First-principles data

Formula	Space group	System	Method	Remark	Result
Ni5Ge	C2/m	(100) surface, 7.4 Å film	r2SCAN	-	N(E) within ~0.2 eV of EF 0.885 states/eV per atom; spin polarisation near the Fermi level -54.18 %; maximum atom-resolved spin moment 0.651 μB
rhombohedral La6IrCo	R-3, rhombohedral	(10-10) slab, slab thickness = 7.8 Å	HSE06	-	N(E) within ~0.2 eV of EF 0.932 states/eV per atom
tetragonal LaNiRhSn2	P4/nmm, tetragonal	(100) slab, slab thickness = 6.6 Å	PBEsol	-	N(E) within ~0.2 eV of EF 0.930 states/eV per atom
tetragonal Ni2Cu	I41/amd, tetragonal	(001) slab, slab thickness = 5.2 Å	HISS	-	N(E) within ~0.2 eV of EF 0.158 states/eV per atom; spin polarisation near the Fermi level 9.71 %; maximum atom-resolved spin moment 0.948 μB
U2N2Te	I4/mmm	(101) surface, 11.0 Å film	mBEEF	-	N(E) within ~0.2 eV of EF 0.892 states/eV per atom; spin polarisation near the Fermi level 100 %; maximum atom-resolved spin moment 2.047 μB
hexagonal NbPdSi	P-62m, hexagonal	(10-10) slab, slab thickness = 9.2 Å	LDA	-	N(E) within ~0.2 eV of EF 0.643 states/eV per atom
tetragonal Ti3MoCo2	P4/mmm, tetragonal	(101) slab, slab thickness = 8.6 Å	r2SCAN	-	N(E) within ~0.2 eV of EF 0.998 states/eV per atom
TiAuAl	P63/mmc	(11-20) surface, 8.8 Å film	HSE12s	-	N(E) within ~0.2 eV of EF 0.786 states/eV per atom
Pd3AuZn4	P4/mmm	(110) surface, 10.2 Å film	BEEF-vdW	doubtful	N(E) within ~0.2 eV of EF 0.313 states/eV per atom
Zr2Ti4MoN7	C2/m	(001) surface, 13.5 Å film	MS0	-	N(E) within ~0.2 eV of EF 0.487 states/eV per atom
tetragonal TiVN	P4/nmm, tetragonal	(100) slab, slab thickness = 7.5 Å	r2SCAN	-	N(E) within ~0.2 eV of EF 0.682 states/eV per atom
Sc5Ag4Zn	P4/mmm	(110) surface, 9.5 Å film	HISS	-	N(E) within ~0.2 eV of EF 0.692 states/eV per atom
NbW2Mo	Immm	(010) surface, 6.7 Å film	r2SCAN+SOC	-	N(E) within ~0.2 eV of EF 0.927 states/eV per atom
MnNi3Ga	-	(110) thin film, ~8 Å thick, indexed on the ordered crystal's axes	r2SCAN	-	N(E) within ~0.2 eV of EF 0.643 states/eV per atom; spin polarisation near the Fermi level -35.72 %; maximum atom-resolved spin moment 4.004 μB
tetragonal Ca2LaCu	P4mm, tetragonal	(110) slab, slab thickness = 10.2 Å	HISS+SOC	-	N(E) within ~0.2 eV of EF 0.834 states/eV per atom
VMnAl2	-	(110) thin film, t ≈ 12 Å, outermost Al atoms replaced with Si	PBEsol	doubtful	N(E) within ~0.2 eV of EF 0.458 states/eV per atom; spin polarisation near the Fermi level -55.68 %; maximum atom-resolved spin moment 1.578 μB
Hf2ZrTiN2	Amm2	(010) surface, 15.0 Å film	LDA	-	N(E) within ~0.2 eV of EF 0.716 states/eV per atom
Pt2CuIn4	R-3m	(10-11) surface, 7.4 Å film	HSE06	-	N(E) within ~0.2 eV of EF 0.349 states/eV per atom
orthorhombic TiW	Cmme, orthorhombic	-	BEEF-vdW	-	N(E) within ~0.2 eV of EF 1.372 states/eV per atom; mean Fermi velocity ⟨vF⟩ 2.914 10⁵ m/s
Ca2LaZn2Ga2	R-3m	(11-20) surface, 8.8 Å film	r2SCAN	-	N(E) within ~0.2 eV of EF 0.587 states/eV per atom
tetragonal LaRuNAs	P4/nmm, tetragonal	(100) slab, slab thickness = 8.1 Å	BLYP	-	N(E) within ~0.2 eV of EF 0.356 states/eV per atom
rhombohedral Mg2Sc2Ag3	R-3m, rhombohedral	-	PBEsol	-	N(E) within ~0.2 eV of EF 0.550 states/eV per atom; polycrystalline shear modulus in the Voigt-Reuss-Hill approximation 25.34 GPa; Hill-averaged Young's modulus 67.36 GPa; single-crystal elastic constant C11 116.3 GPa; single-crystal elastic constant C12 69.70 GPa; single-crystal elastic constant C13 32.37 GPa
trigonal SrLaPt2P2	P-3m1, trigonal	-	PBEsol	-	N(E) within ~0.2 eV of EF 0.222 states/eV per atom; polycrystalline shear modulus in the Voigt-Reuss-Hill approximation 45.92 GPa; Hill-averaged Young's modulus 120.3 GPa; single-crystal elastic constant C11 207.7 GPa; single-crystal elastic constant C12 112.5 GPa; single-crystal elastic constant C13 56.78 GPa
Mn2Ir	-	(010) thin film, approximately 7 Å thick	PBEsol	not the ground state; doubtful	N(E) within ~0.2 eV of EF 1.048 states/eV per atom; spin polarisation near the Fermi level -6.81 %; maximum atom-resolved spin moment 3.394 μB
orthorhombic Pd3InSn2	Cmcm, orthorhombic	(110) slab, slab thickness = 12.2 Å	r2SCAN	-	N(E) within ~0.2 eV of EF 0.470 states/eV per atom
tetragonal Zr6PdIn	I4/mmm, tetragonal	(100) slab, slab thickness = 4.4 Å	HSE12s	-	N(E) within ~0.2 eV of EF 0.808 states/eV per atom
monoclinic MoRuGe4	P21/m, monoclinic	(100) slab, slab thickness = 12.6 Å	PBEsol	-	N(E) within ~0.2 eV of EF 0.496 states/eV per atom
tetragonal Zr4N5	I4/m, tetragonal	(100) slab, slab thickness = 7.2 Å	PBEsol	-	N(E) within ~0.2 eV of EF 0.161 states/eV per atom
monoclinic TiNb10	C2/m, monoclinic	(001) slab, slab thickness = 12.3 Å	r2SCAN	-	N(E) within ~0.2 eV of EF 1.331 states/eV per atom
TmNiSb	F-43m	(110) surface, 6.6 Å film	PBEsol	-	N(E) within ~0.2 eV of EF 3.566 states/eV per atom; spin polarisation near the Fermi level -78.32 %; maximum atom-resolved spin moment 1.503 μB
tetragonal Ti2In3	P4/m, tetragonal	(100) slab, slab thickness = 10.1 Å	r2SCAN+SOC	-	N(E) within ~0.2 eV of EF 0.808 states/eV per atom
hexagonal Ru3Ir	P63/mmc, hexagonal	-	r2SCAN+rVV10	-	N(E) within ~0.2 eV of EF 0.830 states/eV per atom